Calculated properties

CuPt-ordered In2PAs in R3m by PBEsol -> volume 27 Å³ per atom
La2NiZnS6 in R-3, +2% biaxial strain in the (0001) plane by PBE -> volume 20 Å³ per atom
ordered MnSe0.5Te0.5 in P-6m2 by PBE -> volume 21 Å³ per atom
ordered MoS0.25Te1.75 in Cm, +2% biaxial strain in the (001) plane by rev-vdW-DF2 -> volume 25 Å³ per atom